formula  symmetry  system  method  result
La5Ge4  #12  -  DFT-PBEsol  calculated electronic band gap 0.00 eV
Cu2ZnHfSe3Te  #8  -  DFT-PBEsol  average distance from the Hf site to its 4 nearest neighbors 2.641 angstrom
TiTa  #59  -  DFT-HSE06  K0 159 GPa
Sc4Sb2PSe  P4/mmm  -  DFT-r2SCAN  mean atomic volume 22.6 Å3/atom
Fr3Rb2AgSbP  R3m  -  PET-MAD-S 1.6 (machine-learned potential)  formation energy from the elements -0.37 eV atom⁻¹
Cs2NaLi2Br5  P1  -1.5% uniaxial strain along [100]  GW (G0W0@r2SCAN)  calculated min. direct gap 6.819 eV
Zr2NbSi2  #127  -2.4% strain applied along the [110] axis  DFT-r2SCAN  length of lattice vector a 6.816 angstrom; lattice parameter c 3.778 angstrom; density 6.275 g/cm³; nearest-neighbor distance averaged over all atoms 2.574 angstrom; minimum first-shell coordination distance d_min of Zr 2.678 angstrom; first-shell Zr bond distance (max.) 2.820 angstrom
Tl6Fe2O5  #8  cell parameters taken from K6Fe2O5  DFT-r2SCAN  total magnetic moment per atom 0.00 μ_B/atom